DFT results

| crystal | symmetry | system | theory | remark | formation energy [eV] |
|---|---|---|---|---|---|
| monoclinic GeSi7Ti4 | C2, #5 | neutral O in an interstitial position (O_i), 24-atom simulation cell, with respect to the elemental phases | MACE-MPA-0 (machine-learned potential) | - | -1.3 |
| cubic perovskite strontium titanate | - | neutral O vacancy defect (Vac_O), 40-atom simulation cell, with respect to the elemental phases | DFT-PBE | doubtful: it includes the strain energy of another functional's geometry | 5.3 |
| hexagonal MoSSe | P-6m2, #187 | neutral H in an interstitial position (H_i), 24-atom simulation cell, with respect to the elemental phases | DFT (LDA) | doubtful: it includes the strain energy of another functional's geometry | 0.7 |
| monoclinic Al3B2GaN6 | Cm, #8 | neutral Ga antisite on the B site (Ga_B) (site 1 of 2), 36-atom simulation cell, with respect to the elemental phases | DFT (LDA) | doubtful: it includes the strain energy of another functional's geometry | 0.8 |